crystal & symmetry & theory & inverse screening length μ [Å⁻¹] \\
\hline
CaAl2Se4 & Cccm & a fit to the RPA's screening (on r2SCAN's bands) & 1.20 \\
YBiO3 & R3c & a fit to the RPA's screening (on r2SCAN's bands) & 1.33 \\
ZnSiO3 ilmenite & - & a fit to the RPA's screening (on r2SCAN's bands) & 1.54 \\
Mg3ZnTe4 & I-42m & a fit to the RPA's screening (on r2SCAN's bands) & 1.11 \\
columbite-type CaNb2O6 & - & a fit to the RPA's screening (on r2SCAN's bands) & 1.41 \\
Ra4OF6 & P4_2/nmc & a fit to the RPA's screening (on r2SCAN's bands) & 1.31 \\
Mg4Te3Se & P-4m2 & a fit to the RPA's screening (on r2SCAN's bands) & 1.10 \\
Zn3InGaO6 & R3m & a fit to the RPA's screening (on r2SCAN's bands) & 1.41 \\
ilmenite-type NaNbO3 & - & a fit to the RPA's screening (on r2SCAN's bands) & 1.36 \\
Bi2TeSe2 & Pnma & a fit to the RPA's screening (on r2SCAN's bands) & 1.15 \\
InAsF6 & R-3 & a fit to the RPA's screening (on r2SCAN's bands) & 1.33 \\
La3Ga3Al2SnO14 & P321 & a fit to the RPA's screening (on r2SCAN's bands) & 1.40 \\
melilite-type Y2Be2GeO7 & - & a fit to the RPA's screening (on r2SCAN's bands) & 1.45 \\
Bi2TeS2 & R3m & a fit to the RPA's screening (on r2SCAN's bands) & 1.19 \\
MgHfN2 & I4_1/amd & a fit to the RPA's screening (on r2SCAN's bands) & 1.45 \\
Mg3Se2S & Cc & a fit to the RPA's screening (on r2SCAN's bands) & 1.16 \\